DFT results

* Ti3AsN (space group Cmcm), (131) surface: DFT-PBEsol work function φ 3.8 eV